First-principles data

| Compound | Symmetry | System | Method | Remark | Result |
|---|---|---|---|---|---|
| zinc-blende BP | F-43m | Ge on P's site, charge -1, no free-carrier scattering | HSE06 (partly with r²SCAN force constants) + T-matrix and Boltzmann transport | the same calculation in r2SCAN missed its lab check on dopants that give free carriers | defect concentration giving ΔκL/κL,0 = −10% at room temperature 2.2e+18 cm⁻³; defect concentration giving ΔκL/κL,0 = −50% at room temperature 5e+19 cm⁻³ |
| substitutional Co at a lattice site 0.7 Å below the stepped Ir(211) surface | - | - | r²SCAN+rVV10 on rescaled rev-vdW-DF2 geometries | the same calculation in rev-vdW-DF2 missed its lab check on pure metals | energy change on replacing one Ir with Co (solid Ir and ferromagnetic solid Co reservoirs) -0.03 eV; impurity segregation energy, E(this site) − E(same site type 4.6 Å deep) -0.17 eV |
| Zn at the Σ9 symmetric tilt GB in fcc Cu with boundary plane (221) and tilt axis [1-10] | - | substitutional solute on the Cu site, 5.21 atoms nm⁻² | PBEsol + Landauer transport | the same calculation in r2SCAN missed its lab check on pure metals' clean boundaries; may not be converged | added area-specific resistance vs. the undoped boundary 0.015 fΩ m²; Sharvin-corrected specific resistance 0.262 fΩ m²; mean reflection coefficient for electrons 23.0 %; Landauer–Büttiker conductance per unit area 0.8780 ×10¹⁵ S/m² |
| Si(100) 2×1 with both atoms of every dimer bearing one H | - | etch step Br2(g) → Br (on its neighbour Si) + Br (on the site's own Si), with the surface's Si-Si parted (the first reaction of Br2 near the Si-Si back bond of (*Si)2(*SiH)SiH), cell area 1.18 nm² | transition-state theory on HSE06-D3(BJ)//r²SCAN+rVV10 | r2SCAN+rVV10 missed its lab check on barriers; another bond may react more easily | log10 of the rate in s⁻¹ at which a free site reacts over the barrier with the gas at 1 Torr, 25 °C -0.5; log10 of the rate in s⁻¹ at which a free site reacts over the barrier with the gas at 1 Torr, 250 °C 0.7; log10 of the rate in s⁻¹ at which a free site reacts over the barrier with the gas at 1 Torr, 600 °C 1.5; log10 of the kinetic constant in s⁻¹ for the adsorbed molecule passing over the barrier at 25 °C 2.9; log10 of the kinetic constant in s⁻¹ for the adsorbed molecule passing over the barrier at 250 °C 7.0; log10 of the kinetic constant in s⁻¹ for the adsorbed molecule passing over the barrier at 600 °C 9.2 |
| substrate-free HfO2 film 8 cation layers thick, cut parallel to the (-101) plane of the monoclinic P21/c crystal | - | adsorbate density 1 HCl/35 Å² on each face | r²SCAN+rVV10 | not checked against measurements | surface stress fxx (x along the 5.18 Å cell edge, tensile > 0) 0.54 N/m; surface stress perpendicular to the 5.18 Å cell edge (tensile positive) 2.64 N/m; surface shear stress magnitude along the 5.18 Å cell vector 0.01 N/m |
| the reaction MoO(HCl)NCl3* → MoONCl3* + HCl* on Mo/N-terminated β-Mo2N(001) | - | - | harmonic transition-state theory on rev-vdW-DF2 | this method missed its lab check on barriers; only an estimate, as no saddle converged | 200 °C forward rate constant, log10(k/s⁻¹) 10.4; 300 °C forward rate constant, log10(k/s⁻¹) 10.8; 400 °C forward rate constant, log10(k/s⁻¹) 11.1 |
| gas-phase reaction SiH2Me2 + HF → SiH2MeF + CH4 | - | - | ωB97M(2)//PBE0-D3(BJ) | - | ΔH(298 K) of reaction -138.0 kJ mol⁻¹ |
| gaseous BCl(OEt) | - | name: chloro(ethoxo)boron | ωB97M-V//ωB97X-D3(BJ) | - | E(cation//cation) − E(cation//neutral) -1.83 eV; energy change on geometry relaxation after vertical electron attachment to the neutral (anion breaks into loosely associated fragments) -0.76 eV |
| gaseous tris(tert-butyl)gallium (Ga(tBu)3) | - | C atom (bonded to 3 C and Ga; one of 3 alike), isolated gas-phase molecule | PBEsol ΔSCF on r²SCAN+rVV10 geometries | its lab check passed, but lacked some of these elements | EB(C 1s) (E_vac = 0, calibrated to one experimental line) 289.70 eV; C 1s XPS peak shift in binding energy, referenced to C with 4 bonded H neighbours in CH4 vapour -1.14 eV |
| a-InGaZnO (In:Ga:Zn = 1:3:6) | - | O atom (bonded to 1 In, 1 Ga and 2 Zn; 2.92 Å from the defect) at an O vacancy holding one H (charge -1; as H on metal; the missing O was bonded to 1 In, 1 Ga and 2 Zn; nearest metals Ga at 1.9 Å, Zn at 2.0 Å, Zn at 2.3 Å, In at 2.9 Å and Zn at 3.5 Å) | r²SCAN | not checked against measurements; a learned potential made the glass; it may ionize in a larger cell; metals trap two of the electrons, and in HSE06 such forms are almost never as stable as charge +1; without the cell's charged background, about 0.2 eV higher per unit of positive charge; with the core hole its sign may differ | initial-state chemical shift of the O 1s binding energy from its mean in the defect-free film 0.64 eV; O 1s binding energy shift in the initial-state approximation, relative to the same atom without the defect 0.12 eV |
| amorphous InGaZnO4 generated with a cooling rate of 3 K/ps | - | In atom (bonded to 6 O; to 5 O without the defect; 2.80 Å from the defect) at interstitial H (charge -1; as a hydroxyl; nearest metals Ga at 2.4 Å, Ga at 2.5 Å, Zn at 2.5 Å, Ga at 2.8 Å and In at 2.8 Å) | r²SCAN | not checked against measurements; a learned potential made the glass; the structure isn't a minimum in HSE06; metals trap two of the electrons, and in HSE06 such forms are almost never as stable as charge +1; includes a lasting rearrangement of the glass; without the cell's charged background, about 0.2 eV higher per unit of positive charge; with the core hole its sign may differ | initial-state chemical shift of the In 1s binding energy from its mean in the defect-free film -0.18 eV; In 1s binding energy shift in the initial-state approximation, relative to the same atom without the defect -0.45 eV |
| a-InGaZnO (In:Ga:Zn = 2:1:1) | - | O atom (bonded to 2 In and 1 Ga; 3.14 Å from the defect) at an O vacancy holding one H (charge -1; as H on metal; the missing O was bonded to 2 Ga and 1 Zn; nearest metals Ga at 1.7 Å, Ga at 1.9 Å, Zn at 2.4 Å, Ga at 2.6 Å and Ga at 3.7 Å) | r²SCAN | not checked against measurements; a learned potential made the glass; the structure isn't a minimum in HSE06; metals trap two of the electrons, and in HSE06 such forms are almost never as stable as charge +1; without the cell's charged background, about 0.2 eV higher per unit of positive charge; with the core hole its sign may differ | initial-state chemical shift of the O 1s binding energy from its mean in the defect-free film 0.19 eV; O 1s binding energy shift in the initial-state approximation, relative to the same atom without the defect 0.17 eV |
| Mo | Im-3m | solute W on the (110) surface, unreconstructed, with the step along [1-11], on the vicinal (5 4 -1) surface with terraces 11.5 Å wide, one W per 8.1 Å of step | r²SCAN+rVV10 on rescaled PBEsol geometries | not checked against measurements | energetic preference for the best step site over the best terrace site (positive for accumulation at steps) 0.13 eV; change in step formation energy per unit length when W moves from a terrace site to a step site -16 meV/Å; dilute-limit Boltzmann estimate of log10(best step site occupancy/best terrace site occupancy) at 25 °C 2.3; dilute-limit Boltzmann estimate of log10(best step site occupancy/best terrace site occupancy) at 200 °C 1.4; dilute-limit Boltzmann estimate of log10(best step site occupancy/best terrace site occupancy) at 400 °C 1.0 |
| α-quartz O2Si | P3221, no. 154 | beryllium-on-silicon substitution (Be_Si), charge -1, spin 1/2, about C1 symmetry, nucleus: Si with 4 O at 1.61 to 1.62 Å, 4.25 Å from the atom with the most spin | DD-PBE0 on HSE06 geometries | the isotropic part lacks core polarization | isotropic hyperfine constant a(²⁹Si) -1.55 MHz; ²⁹Si anisotropic HFCC A_aniso (A∥ = A_iso + 2A_aniso) -0.34 MHz |
| aqueous [NiF3(OH)(H2O)2]²⁻ | - | octahedral, triplet | ωB97M-V/SMD//B3LYP-D4 with 12 explicit outer waters | a species may have a lower form | total outer-water charge (IAO) -0.64 e |
| the reaction SiI3N(C(CH3)(NCH(CH3)2))(CH(CH3)2)* → SiI2N(C(CH3)(NCH(CH3)2))(CH(CH3)2)* + I* on Si-terminated CoSi2(111) | - | - | harmonic transition-state theory on RPBE//rev-vdW-DF2 | a lower, chelated state may have been missed; the reactant is unbound in this method, so this means little | 200 °C forward rate constant, log10(k/s⁻¹) 7.0; 300 °C forward rate constant, log10(k/s⁻¹) 8.0; 400 °C forward rate constant, log10(k/s⁻¹) 8.8 |
| reaction Ru(Me-amd)2(CO)2* + H* → Ru(Me-amd)(CO)2* + HMe-amd* on Ru(0001) | - | HMe-amd: N,N'-dimethylacetamidine, Me-amd: N,N'-dimethylacetamidinate | optB88-vdW//rev-vdW-DF2 | the same calculation in rev-vdW-DF2 missed its lab check; the saddle is only one stage's, and another may be higher; DFT didn't follow the whole path | activation barrier with respect to the separately adsorbed reactants 0.80 eV |
| Ti(N(CH3)2)2 adsorbed on Si/Ti-terminated Ti5Si3(0001) | - | - | optB88-vdW//rev-vdW-DF2 | the same calculation in rev-vdW-DF2 missed its lab check; the program warned about an electronic state | energy of formation from Ti(s), CH4(g), NH3(g) and H2(g) 0.37 eV |
| amorphous Si3N4 surface with 4.3 NH2 nm⁻² and 4.3 NH nm⁻² | - | B2H6 adsorbed, supercell area of 1.16 nm² | transition-state theory on optB88-vdW//r²SCAN+rVV10 | not checked against measurements; one patch of a glass that a learned potential made; the slab has a lower form | Arrhenius parameter Ea of molecular desorption at 250 °C 0.37 eV; log10 of the rate constant for non-dissociative desorption in s⁻¹ at 150 °C 10.3; log10 of the rate constant for non-dissociative desorption in s⁻¹ at 250 °C 11.2; log10 of the rate constant for non-dissociative desorption in s⁻¹ at 350 °C 11.8; log10 of the rate constant for non-dissociative desorption in s⁻¹ at 450 °C 12.1 |
| a-InGaZnO (In:Ga:Zn = 3:1:1) | - | O atom (bonded to 2 In and 1 Zn; 3.11 Å from the defect) at interstitial H (charge -1; as H on metal; nearest metals In at 1.9 Å, In at 2.0 Å, In at 2.7 Å, Zn at 2.9 Å and In at 3.2 Å) | HSE06 on r²SCAN geometries | such values missed their lab check; a learned potential made the glass; usually not the lowest form at this charge; includes a lasting rearrangement of the glass | ¹⁷O quadrupole coupling C_Q (eQV_zz/h) 5.33 MHz |
| tetragonal Hf0.5Zr0.5O2:Gd,Ta (P42/nmc, 12.5% Gd and 12.5% Ta relative to all cations) | - | zero external stress, random alloy modelled by one Hf12Zr12Gd4Ta4O64 SQS | r²SCAN | not checked against measurements; the tetragonal cell is distorted, and is tetragonal only on average | tr(ε∞)/3 4.88 |
| Ca-Hf co-doped h-BN-like GaN (8.33% Ca, 8.33% Hf of cation sites), constrained to be planar | - | zero external stress, random alloy modelled by one Ga40Ca4Hf4N48 SQS | GGA-PBEsol | not checked against measurements | a-axis lattice constant 3.406 angstrom; cell length c 4.666 angstrom |
| amorphous SiO2 with one OH group per six Si atoms (Si36O75H6 model) | - | reaction Si-OH + HCl → Si-Cl + H2O of one molecule with one Si-OH bond, one typical bond, r(Si–O) = 1.62 Å, CN(attacked Si) = 4 O, CN(leaving O) = 1 H + 1 Si, θ at O = 115° relative to the bond | r²SCAN+rVV10 | not checked against measurements; the glass is a bond-switching model | energy of the pre-reaction complex relative to the gas-phase molecule and the bare glass -0.14 eV |
| polar Pca2₁ Hf0.5Zr0.5O2 containing Ca on 6.25% of cation sites together with compensating O-site vacancies on 3.12% of O sites | - | (111)-oriented film at 0% biaxial strain, single Hf15Zr15Ca2O62 special quasirandom structure | HSE06 on r²SCAN+rVV10 geometries | not checked against measurements | computed bandgap (counting any defect levels) 5.10 eV |